Computed values

Q: What does PET-OMAD-S (machine-learned potential) give for Mg2Zn2Sn3HgTe8 [C2, monoclinic]?
A: The cell volume per atom is 36.0 Å3/atom.

Task: estimate the EV93 result for a two-dimensional structure of SnGeSe4.
Answer: VBM depth below vacuum 5.56 eV

Q: What does DFT-r2SCAN give for the (100) facet of LaVNiP2 [I-4m2, tetragonal] (3.8 Å thin film)?
A: The average distance from each atom to its closest neighbor is 2.373 Å, the slab thickness d between the centres of the outermost atoms is 4.493 Å and the separation of the closest pair of atoms is 2.170 Å.

Task: estimate the DFT-r2SCAN result for Cs3RbPb4Br12 [Im-3m, cubic].
Answer: cell volume per atom 41.7 Å3/atom

Q: What does DFT-r2SCAN give for P incorporated on the Te sublattice (3-fold site) in Chevrel-phase Mo3Te4 (sublattice concentration 1/16)?
A: The unit-cell edge length a is 10.29 Å, the unit cell dimension c is 11.97 Å, the mean distance between the dopant and its 3 nearest neighbours is 2.427 Å and the volume change per atom is -1.406 %.

Q: What does r2SCAN+SOC give for Zr8Au [I4/mmm]?
A: The cell volume per atom is 22.3 Å3/atom.

Q: What does mBEEF give for a neutral vacancy on the Ga sublattice (site 2 of 5) in Ga5N3P2 [R3m, rhombohedral] (supercell of 30 atoms)?
A: The mean density of states in a window of roughly ±0.4 eV centred on EF is 0.266 states/eV per atom.

Q: What does DFT-HSE06 give for the (11-20) facet of ZnInAsSe [R3m, rhombohedral] (12.5 Å thin film)?
A: The surface energy per unit area is 0.41 J/m^2.

Task: estimate the DFT-PBEsol result for Gd incorporated on the Tb sublattice in Ba2TbSbO6 [Fm-3m, cubic] (sublattice concentration 1/4).
Answer: cell spin magnetic moment 25 μB and largest local spin magnetic moment μ_spin 6.744 μB

Q: What does vdW-DF3-opt1 give for the (110) facet of TlInF3 [C2/m, monoclinic] (16.7 Å thin film)?
A: The VBM depth below vacuum is 5.92 eV.

Task: estimate the DFT-HSE06 result for the (110) surface of TiNiAl2 [P4/mmm] (10.0 Å film) (remark: doubtful: it includes the strain energy of another functional's geometry).
Answer: surface energy per unit area 1.96 J/m^2

Task: estimate the DFT-HSE06 result for P incorporated on the Ge sublattice (site 1 of 5) in Sn3Si3CGe5 [Cm, monoclinic] (sublattice concentration 1/15).
Answer: substitution energy E_sub 0.06 eV

Task: estimate the DFT-r2SCAN result for the (001) surface of WSTe [F-43m] (10.2 Å film).
Answer: average distance from each atom to its closest neighbor 2.494 Å, slab thickness d between the centres of the outermost atoms 8.832 Å and separation of the closest pair of atoms 2.296 Å

Q: What does DFT-r2SCAN give for the (110) facet of Sc4RuPd3 [P4/mmm, tetragonal] (11.3 Å thin film) (remark: doubtful)?
A: The mean density of states in a window of roughly ±0.2 eV centred on EF is 0.606 states/eV per atom.

Task: estimate the DFT-PBEsol result for the (100) facet of MgScHf [P4/nmm, tetragonal] (7.9 Å thin film).
Answer: mean density of states in a window of roughly ±0.2 eV centred on EF 1.254 states/eV per atom

Q: What does r2SCAN+rVV10 give for HfZr7N8 [P-6m2, hexagonal]?
A: The formation energy from the elements is -1.98 eV per atom.

Task: estimate the r2SCAN+D3(BJ)-ATM result for Sn incorporated on the Al sublattice in Cu2AlBS4 [I-4, tetragonal] (sublattice concentration 1/4).
Answer: computed largest eigenvalue gap in the neighborhood of the Fermi level 0.790 eV and computed E_gap (HOMO-LUMO) 0.000 eV

Q: What does DFT-PBEsol give for Pb incorporated on the Sn sublattice in Ti3Sn [Pm-3m, cubic] (sublattice concentration 1/8)?
A: The substitution energy E_sub is 0.93 eV.

Task: estimate the DFT-HSE06 result for LaZnSi [P63/mmc, hexagonal].
Answer: mean density of states in a window of roughly ±0.4 eV centred on EF 0.484 states/eV per atom

Q: What does MACE-MPA-0 (machine-learned potential) give for Cu4Rh2TiAl5 [I4/mmm, tetragonal]?
A: The Debye temperature derived from elastic moduli is 439.0 K.

Task: estimate the HISS+SOC result for Ge2SbTeSe2 [Pm, monoclinic] (remark: doubtful: it includes the strain energy of another functional's geometry).
Answer: mixing enthalpy with respect to P21/m Ge2SbSe3 and P21/m Ge2SbTe3 16.93 meV per atom

Task: estimate the DFT-r2SCAN result for the (10-11) facet of Nb6Cu7 [R-3m, rhombohedral] (8.4 Å thin film).
Answer: mean density of states in a window of roughly ±0.2 eV centred on EF 0.836 states/eV per atom

Q: What does DFT-PBEsol give for a neutral Al-on-In antisite (site 2 of 2) in InAl2N3 [R3, rhombohedral] (pure-element reservoirs, 24-atom supercell)?
A: The E_form is -3.24 eV.

Task: estimate the r2SCAN+rVV10+SOC result for a neutral vacancy on the Au sublattice (site 3 of 3) in La2Au4GaSi3 [P-4m2, tetragonal] (supercell of 30 atoms).
Answer: mean density of states in a window of roughly ±0.4 eV centred on EF 0.376 states/eV per atom

Q: What does DFT (LDA) give for Pb incorporated on the Sn sublattice in MnZnSnO4 [Imma, orthorhombic] (sublattice concentration 1/4) (remark: doubtful: the cell may not be fully relaxed)?
A: The spin polarization P close to the Fermi level is 3.27 %, the cell spin magnetic moment is 0.158 μB and the largest local spin magnetic moment μ_spin is 3.848 μB.

Task: estimate the DFT (LDA) result for the (0001) facet of NbNi3 [P63/mmc, hexagonal] (8.5 Å thin film).
Answer: workfunction 4.84 eV

Task: estimate the DFT-PBEsol result for the (110) facet of BaGeAs2 [I-42d, tetragonal] (13.2 Å thin film).
Answer: computed Eg^dir 0.980 eV

Q: What does r2SCAN-L give for Bi incorporated on the Sb sublattice (5-fold site) in Ba2ScPd4Sb3 [P-4m2, tetragonal] (with 6.67% bismuth)?
A: The mean density of states in a window of roughly ±0.4 eV centred on EF is 0.567 states/eV per atom.

Task: estimate the optPBE-vdW result for the (10-10) facet of BaAu5 [P6/mmm, hexagonal] (16.0 Å thin film) (remark: doubtful: it includes the strain energy of another functional's geometry).
Answer: surface energy per unit area 0.90 J/m^2

Q: What does SevenNet-0 (machine-learned potential) give for the (100) facet of RhAgTe4 [P2/m, monoclinic] (15.4 Å thin film)?
A: The surface energy per unit area is 0.11 J/m^2.

Q: What does r2SCAN+D3(BJ) give for a neutral vacancy on the Hf sublattice (site 2 of 3) in Hf3S4Te2 [P3m1, trigonal] (pure-element reservoirs, 36-atom supercell) (remark: doubtful: the cell, or its vacuum, may be too small for this result)?
A: The E_form is 7.96 eV.

Q: What does HSE06+D3(BJ) give for Ge incorporated on the P sublattice (next to 4 Se) in AlPS2Se2 [P222, orthorhombic] (sublattice concentration 1/4)?
A: The computed largest eigenvalue gap in the neighborhood of the Fermi level is 2.448 eV and the computed E_gap (HOMO-LUMO) is 0.000 eV.